First-principles data

According to rev-vdW-DF2, a free-standing 2D crystal of Bi1 Ti1 in P4/nmm (2-layer) has an electronic density of states near the Fermi level (within about 0.2 eV) of 0.818 states/eV per atom. According to vdW-DF, the (110) surface of ScPt2Zn in P4/mmm (9.3 Å film) has an electronic density of states near the Fermi level (within about 0.2 eV) of 0.396 states/eV per atom. At the rev-vdW-DF2 level, Fe3 Pd1 Pt2(101) in P4/mmm (10.4 Å thin film) shows an electronic density of states near the Fermi level (within about 0.2 eV) of 0.858 states/eV per atom, a spin polarisation near the Fermi level of -60.55 % and a maximum local spin moment of 3.002 Bohr magnetons. At the r2SCAN meta-GGA level, Ru1 Zn3(100) in I4/mmm (9.3 Å thin film) shows an electronic density of states near the Fermi level (within about 0.2 eV) of 0.658 states/eV per atom.